{"compound": "Al2ZnPt3Zr3", "system": "thin film exposing the (010) face, ~12 Å thick ({10-10} of the parent hexagonal lattice)", "method": "DFT (r2SCAN)", "N(E) within ~0.2 eV of E_F [states/eV per atom]": 0.635}
{"compound": "In2AgCa3(110) surface", "space_group": "P4/mmm, No. 123", "system": "10.5 Å thick film", "method": "DFT (r2SCAN)", "surface energy [J m⁻²]": 0.63}